DFT results

compound; space group; case; method; theoretical Eg [eV]; measured
Al4 Mg1 O8 Pb1; F-43m, #216; -; LDA; 1.97; -
Co2 Ti1; P6₃/mmc, #194; -; WC; 0.00; -
S2 Se4 Zr3; P-3m1, #164; -; r²SCAN+D3(BJ); 0.58; -
body-centered tetragonal Ga; -; -; SCAN; 0.00; Ga (phase not stated): band gap 0 eV (a metal, no gap)
O6 Sr2 Ti1 Zr1; Amm2, #38; -; PBEsol; 2.76; -
ordered AlAs₀.₅P₀.₅; P-4m2, #115; -1.5% uniaxial strain along [110]; PBE; 1.18; -
Mo1 N2 Nb1; P-6m2, #187; -1.6% uniaxial strain along [0001]; PBE; 0.00; -
Ga1 In1 S1 Se1; P3m1, #156; -; r²SCAN+D4; 1.06; -
rutile ZnF₂; -; -; LDA (VWN); 3.38; band gap 7.0 eV
Sr2TiSnO6; Fm-3m; on the lattice of Sr2ZrSnO6; PBEsol; 2.62; -
Ge2SiN4; Cc; at 16 GPa; HSE06@PBE; 4.87; -
PbAl; R-3m; -; PBE; 0.00; -